[SG4] monoclinic Pt2Cu3 (space group Pm): electronic density of states near the Fermi level (within about 0.4 eV) = 0.584 states/eV per atom
[HSE12s] hexagonal Sc2Ni3Zn (space group P6_3/mmc), Mg substituting for Sc, 1 out of 12: electronic density of states near the Fermi level (within about 0.4 eV) = 0.442 states/eV per atom